DFT results

PBEsol predicts that Nb2Rh2In (I4/mmm) has a formation energy of -0.35 eV per atom.